Pb2In2O5 (Ima2); DFT (r2SCAN); electron band mass 0.44 m₀
Ge2Si (Fm-3m); DFT-LDA; near-Fermi-level density of states (DOS, window half-width ≈ 0.2 eV) 0.532 states/eV per atom; average Fermi velocity 10.94 10⁵ m/s
β-titanium; GFN1-xTB (tight binding); E − E_fcc 151.0 meV per atom
MgMnCl4, sheet; PW91; net spin moment 0.83 Bohr magnetons per atom